Calculated properties

Task: estimate the HISS result for Ti2PtAg (space group P4/mmm).
Answer: theoretical band gap 0.00 eV

Task: estimate the r²SCAN result for Cu4TiTe4 (space group I-42m) (uniaxial [110] strain of -0.75%).
Answer: theoretical band gap 1.05 eV

When LiCdP (half-Heusler, F-43m) is measured, the band gap is 1.3 eV.
Task: estimate the HSE12s result for LiCdP (space group R-3m).
Answer: theoretical band gap 1.69 eV

Task: estimate the HISS result for GeCl3 (space group R-3) (keeping the SiCl3 lattice).
Answer: theoretical band gap 5.45 eV